Calculations on In₂GaAlP₄ in P3m1 with PET-OMat-S (machine-learned potential) yield a volume of 23.6 Å³ per atom.
Calculations on CdI2-type magnesium dibromide with GW (G0W0@PBE) yield a calculated min. direct gap of 6.560 eV. In experiments on it, the band gap is 8.2 eV.
With rSCAN, we obtain for TaWCN in R3m an electronic density of states near the Fermi level (within about 0.2 eV) of 0.297 states/eV per atom and an average v_F of 7.061 10⁵ m/s.
With SevenNet-0 (machine-learned potential), we obtain for Ba₂ZrNbO₆ in P4/mmm a C44 of 62.65 GPa.
Calculations on MgZn3Se4 in P3m1 (+3% biaxial strain in the (0001) plane) with DFT (PBE) yield a volume of 25.3 Å³ per atom.
With DFT (PBEsol), we obtain for K₄GaTaCl₁₂ in R3̄m a volume of 27.1 Å³ per atom.
With optB88-vdW, we obtain for Mo₄GaAlC₂ in P6̄m2 a calculated band gap of 0.00 eV.
With LAK, we obtain for Ba₂ZrTiO₆ in P4/mmm (remark: doubtful: it includes the strain energy of another functional's geometry) a formation energy of -3.53 eV/atom.
Calculations on Hf₂TiNiSi₈ in Pm with DFT (PBEsol) yield an electronic density of states near the Fermi level (within about 0.4 eV) of 0.282 states/eV per atom.
Calculations on Sn₂GePb in Pm with DFT (PBEsol) yield a formation energy of 0.16 eV/atom.
With DFT (PBEsol), we obtain for TaW₇ in P2/m (-2.25% uniaxial strain along [001]) a volume of 15.7 Å³ per atom.
Calculations on TiTa₃O₈ in P2/m with PET-OMat-S (machine-learned potential) yield a lowest zone-center optical phonon frequency (negative if imaginary) of 72.99 cm-1.